DFT (r2SCAN) run on DB_N (back bonds to two Si) near the Si(110)/SiO2 interface (nitrided SiO2), 0.3 Å into the amorphous SiO2 from interface 2, total charge +1, reaction: N-H + H in a bond of the channel → bare N + H2 (remark: one path at one site in one model; a route with other bond changes is lower; only H's modes are counted; not checked against measurements) finished: zero-point energy contribution to the forward reaction barrier for hydrogen (¹H) = -0.113 eV, ZPE correction to the forward barrier (D) = -0.080 eV, change in reverse barrier height due to zero-point energy, H case = 0.010 eV, zero-point vibrational energy correction to the reverse activation barrier, deuterium isotope = 0.007 eV, ZPE correction to ΔE_rxn with ordinary hydrogen (protium) = -0.123 eV, ZPE correction to the reaction energy (D) = -0.087 eV
DFT (r2SCAN) run on O vacancy near the amorphous Al2O3/amorphous InGaZn4O7 interface, 1.9 Å into the amorphous Al2O3 from interface 1, total charge +2, reaction: H in the O vacancy + H on a nearby anion → the vacancy + H2 (remark: one path at one site in one model; the reactants have a lower arrangement; only H's modes are counted; not checked against measurements) finished: zero-point energy contribution to the forward reaction barrier for hydrogen (¹H) = -0.149 eV, ZPE correction to the forward barrier (D) = -0.105 eV, change in reverse barrier height due to zero-point energy, H case = -0.087 eV, zero-point vibrational energy correction to the reverse activation barrier, deuterium isotope = -0.062 eV, ZPE correction to ΔE_rxn with ordinary hydrogen (protium) = -0.062 eV, ZPE correction to the reaction energy (D) = -0.044 eV
DFT (r2SCAN) run on normal O site near the interface of an amorphous HfO2 film on amorphous InGa3Zn2O8, 3.0 Å into the amorphous HfO2 from interface 2, total charge +1, reaction: O-H → H on another O, sought towards the channel's middle (remark: one path at one site in one model; only H's modes are counted; not checked against measurements) finished: zero-point energy contribution to the forward reaction barrier for hydrogen (¹H) = -0.130 eV, ZPE correction to the forward barrier (D) = -0.092 eV, change in reverse barrier height due to zero-point energy, H case = -0.129 eV, zero-point vibrational energy correction to the reverse activation barrier, deuterium isotope = -0.091 eV, ZPE correction to ΔE_rxn with ordinary hydrogen (protium) = -0.001 eV, ZPE correction to the reaction energy (D) = -0.001 eV
DFT (r2SCAN) run on Si dangling bond (back-bonded to two Ge and one O) near the HfO2/SiO2/Si0.75Ge0.25(001) interface with Si0.75Ge0.25 strained to Si, 0.4 Å into the Si0.75Ge0.25 from interface 4, the lower (001) face of Si0.75Ge0.25 against SiO2, total charge 0, reaction: Si• + H2O → Si-OH + H (remark: one path at one site in one model; the released atom ends up bonded, not free; only H's modes are counted; not checked against measurements) finished: zero-point energy contribution to the forward reaction barrier for hydrogen (¹H) = -0.224 eV, ZPE correction to the forward barrier (D) = -0.158 eV, change in reverse barrier height due to zero-point energy, H case = -0.082 eV, zero-point vibrational energy correction to the reverse activation barrier, deuterium isotope = -0.058 eV, ZPE correction to ΔE_rxn with ordinary hydrogen (protium) = -0.142 eV, ZPE correction to the reaction energy (D) = -0.100 eV